Computed values

r2SCAN run on triclinic LaAu5S4 [P-1] finished: theoretical min. direct gap = 1.36 eV, theoretical Eg^SOC = 1.05 eV
HSE06 run on hexagonal Rb3OI [P63/mmc] finished: theoretical min. direct gap = 1.87 eV, theoretical Eg^SOC = 1.87 eV, theoretical spin-orbit-corrected direct band-gap energy = 1.87 eV
HSE06 run on monoclinic PdF2 [P21/c] finished: theoretical min. direct gap = 2.83 eV, theoretical Eg^SOC = 2.66 eV
HSE06 run on monoclinic K3Bi2(PO4)3 [C2/c] finished: theoretical min. direct gap = 5.35 eV, theoretical Eg^SOC = 4.53 eV, theoretical spin-orbit-corrected direct band-gap energy = 4.54 eV
HSE06 run on orthorhombic OsBr2Cl2 [Cmmm] finished: theoretical min. direct gap = 1.90 eV
HSE06 run on monoclinic K2(SH)I [P21/m] finished: theoretical min. direct gap = 4.70 eV, theoretical Eg^SOC = 4.58 eV, theoretical spin-orbit-corrected direct band-gap energy = 4.58 eV
HSE06 run on K2(H3PO4)(SeO4) [Pc] finished: theoretical min. direct gap = 6.51 eV, theoretical Eg^SOC = 6.41 eV
HSE06 run on hexagonal La3AgSiTe7 [P63] finished: theoretical min. direct gap = 1.71 eV, theoretical Eg^SOC = 1.37 eV, theoretical spin-orbit-corrected direct band-gap energy = 1.46 eV
HSE06 run on C14H17FO4 [P-1] finished: theoretical min. direct gap = 4.69 eV, theoretical Eg^SOC = 4.68 eV
HSE06 run on monoclinic Mn2TeS6 [C2/m] finished: theoretical min. direct gap = 0.58 eV
HSE06 run on tavorite Fe(SO4)F [P-1] finished: theoretical min. direct gap = 3.81 eV
HSE06 run on ThIBr3 [C2/m] finished: theoretical min. direct gap = 4.10 eV, theoretical Eg^SOC = 3.72 eV, theoretical spin-orbit-corrected direct band-gap energy = 3.94 eV
HSE06 run on rhombohedral Ca2NF [R-3m] finished: theoretical min. direct gap = 3.10 eV, theoretical Eg^SOC = 3.10 eV
HSE06 run on Ag2Cr2O7 [P-1] finished: theoretical min. direct gap = 2.55 eV, theoretical Eg^SOC = 2.47 eV
HSE06 run on LaY(AsO4)2 [I-4] finished: theoretical min. direct gap = 6.12 eV, theoretical Eg^SOC = 6.11 eV
HSE06 run on SnSi2Se6 [C2/c] finished: theoretical min. direct gap = 2.15 eV, theoretical Eg^SOC = 2.03 eV, theoretical spin-orbit-corrected direct band-gap energy = 2.06 eV